Cd0.4375Mg0.5625S/MgS heterojunction, pseudomorphic on Cd0.4375Mg0.5625S(110) by HSE06 + spin-orbit coupling => conduction band offset of MgS with respect to Cd0.4375Mg0.5625S 0.669 eV, valence band offset of Cd0.4375Mg0.5625S with respect to MgS 0.394 eV, calculated E_g(Cd0.4375Mg0.5625S) 3.27 eV, calculated E_g(MgS) 4.33 eV
ScOBr on antimonene by r2SCAN+rVV10 with HSE06 band edges (remark: this method failed a lab check: barrier for holes) => valence band offset of antimonene with respect to ScOBr 3.25 eV
P43212 Cu2S(100) on Pm-3m Rb3AuO(110) by r2SCAN+rVV10 with HSE06 band edges => valence band offset of Cu2S with respect to Rb3AuO -0.681 eV, conduction band offset of Cu2S with respect to Rb3AuO -0.337 eV
Mg(0001) grown on KYS2(0001) by r2SCAN+rVV10 (remark: this method failed a lab check: work of separation) => W_sep 0.193 J/m^2
ZnGa2Se4(100) grown on InGa3N4(010) [wurtzite (11-20)] by r2SCAN+rVV10 => W_sep 0.660 J/m^2, closest atomic contact across the interface 1.95 Å, interfacial dipole shift 0.834 eV
film of Cu(111) on SrGeTeO6(0001) by r2SCAN+rVV10 with HSE06 band edges (remark: this method failed a lab check: a barrier's change between two metals on one substrate) => Schottky barrier height for electrons 3.66 eV, Schottky barrier height for holes 1.59 eV
intermetallic SrCd2Ga2 in I4/mmm by DFT-r2SCAN => theoretical density 6.41 g/cm^3, energy relative to competing phases -17 meV per atom, atomization energy per atom 2.33 eV per atom, electronic DOS g(E_F) 0.32 per eV per atom
LaH2(111) grown on Zr5Ge3(0001) by r2SCAN+rVV10 => W_sep 1.76 J/m^2, closest atomic contact across the interface 2.07 Å, contact potential difference (CPD) -1.51 eV